Simulation summary

Si(111):H (1 H per top Si), etch step (*Si)3Si(CH3) + H2O(g) → (*Si)2Si(CH3)(OH) + *SiH (H2O breaking the Si-Si back bond), 1.15 nm² supercell
functional: r²SCAN+rVV10
length of the new Si-O bond in the product: 1.68 Å
length of the new Si-H bond in the product: 1.49 Å

gas-phase reaction of CuI with CH3OH giving the oxidative-addition product CuH(CH3O)I
functional: CCSD(T)//ωB97X-D3(BJ)
remark: the same calculation in ωB97M-V missed its lab check on activation energies; a large T1 diagnostic; its basis overbinds saddles with such heavy atoms, so the barrier is probably too low
activation enthalpy at 298 K (from separated reactants, triplet path): 284.3 kJ/mol

GaInO4Zn (P2/m, #10), defect pair of a tin substitutional on gallium and a zinc-on-gallium antisite (SnGa–ZnGa), Ga and Zn ordered in rows, charge +1, spin 1/2, about C1 symmetry, nucleus: Zn with 4 O at 1.95 to 2.11 Å, part of the defect, 2.11 Å from the atom with the most spin
functional: DD-PBE0 on HSE06 geometries
quadrupole coupling eQVzz/h of ⁶⁷Zn: 21.5 MHz
net spin on the atom (in its Voronoi cell): -0.003 electrons

wurtzite AlN with Li on 2.08% of the cation sites and Hf on 4.17% of the cation sites, stress-free, one quasi-random Al45Hf2LiN48 cell, uniform polarization reversal through the layered hexagonal structure
functional: HSE06 on r²SCAN+rVV10 geometries
remark: not checked against measurements
switching barrier: 178.8 meV per formula unit

zincblende SZn, He_i diffusion, path: the lowest for long-range travel, charge 0
functional: DFT-HSE06
remark: not checked against measurements
migration barrier: 0.66 eV
migration volume (positive if pressure raises the barrier): 2.6 Å³
slope of the migration barrier with tensile biaxial strain in the (001) plane: -10 meV/%
slope of the migration barrier with tensile strain under uniaxial stress along [110] (minimum over orientations): -20 meV/%
slope of the migration barrier with tensile strain under uniaxial stress along [110] (maximum over orientations): 10 meV/%

bilayer of GaSe-type Ga2SeTe (Te-Ga-Ga-Se from the bottom) on ZrSe2 sliding from AbC AbbA to AbC BccB stacking, stacking listed bottom to top, anions in uppercase, layers strained to a common in-plane lattice constant
functional: rev-vdW-DF2
remark: not checked against measurements
lattice constant: 3.856 Å

α-cristobalite SiO2(101) with 4.9 single silanols per nm², reaction O-SnMe3* + H2O → O-SnMe2(OH)* + CH4 (co-reactant's ligand exchange; following O-H* + SnMe4 → O-SnMe3* + CH4; the grafted Sn is bonded to one O of the surface), 1.63 nm² cell
functional: HSE06-D3(BJ)//r²SCAN+rVV10
calculated gap of the thin slab with its surface states (before the step): 6.49 eV
highest occupied level of the slab (before the step, relative to vacuum): -7.56 eV
lowest unoccupied level of the slab (before the step, relative to vacuum): -1.07 eV
calculated gap of the thin slab with its surface states (at the transition state): 5.56 eV
calculated gap of the thin slab with its surface states (after the step, with any gaseous product gone): 6.77 eV
highest occupied level of the slab (after the step, with any gaseous product gone, relative to vacuum): -7.93 eV

glassy Ga2O3, Ga atom (with a share of the trapped electrons; neighbours O at 1.88, 1.97, 2.08 and 2.08 Å; nearest metal Ga at 2.54 Å; 1.65 Å from the defect) at an O vacancy (charge 0; the missing O was bonded to 3 Ga; nearest metals Ga at 1.4 Å, Ga at 1.7 Å, Ga at 2.3 Å, Ga at 3.0 Å and Ga at 3.6 Å)
functional: HSE06 on r²SCAN geometries
remark: such values missed their lab check; a learned potential made the glass
quadrupole coupling C_Q of ⁷¹Ga: -28.3 MHz
field-gradient asymmetry η: 0.17

reaction AlH(CH3)2* → Al(CH3)2* + H* on Al-terminated γ-TiAl(110) precovered with 7.3 Br per nm², 1.37 nm² surface supercell
functional: rev-vdW-DF2
remark: this method missed its lab check on clean surfaces' barriers; the layer has a lower arrangement that the search missed; the barrier may be too high, as the path starts above the reactants' lowest state; the saddle has no imaginary mode on a rigid slab; the surface itself rearranges; may include a further rebuilding of the surface; any barrier to entering the layer is left out
energy of the transition state relative to the gas-phase reactant: -0.62 eV

first reaction intermediate in the H3O⁺-assisted hydrolytic scission of the Si–O linkage of Si(OSiH3)2F–OSiH3 (modelling SiO2) in water, 3 further explicit waters, etchant at 1 mol/L, associative path; at this point: adduct
functional: ωB97M-V/SMD//B3LYP-D4
Si-O Wiberg bond order (bond to the leaving group): 0.72
intrinsic atomic orbital charge on the central Si: 1.92 e
intrinsic atomic orbital charge on the leaving O: -1.01 e

polar Pca2_1 Hf0.5Zr0.5O2(001) slab between the O faces of two IrO2(100) electrodes shorted together, 8 cation planes thick, ordered alloy, rutile IrO2 strained to fit the film, abrupt single-domain model, polarization counted from cubic fluorite, with 1/2 O removed and 1/2 F added for each outermost cation at its top interface, at the bottom electrode
functional: RPBE on r²SCAN+rVV10 geometries
remark: the same calculation in r2SCAN+rVV10 missed its lab check; an electrode reconstructed; includes any change in the interface's bonding
change in the electron barrier on polarization switching (pointing away from the electrode minus toward it): 1.93 eV

cubic AsGa, defect pair of an arsenic-on-gallium antisite and a gallium-on-arsenic antisite (AsGa–GaAs), charge +1, spin 1/2, about Cs symmetry, nucleus: Ga with 4 As at 2.45 to 2.47 Å, 6.17 Å from the atom with the most spin, mean of 2 alike
functional: DD-PBE0 on HSE06 geometries
remark: probably depends on the cell's size; sensitive to the k-mesh; the isotropic part lacks core polarization
isotropic ⁶⁹Ga hyperfine coupling a: 12.7 MHz
axial ⁶⁹Ga hyperfine coupling b (A∥ = a + 2b): 6.23 MHz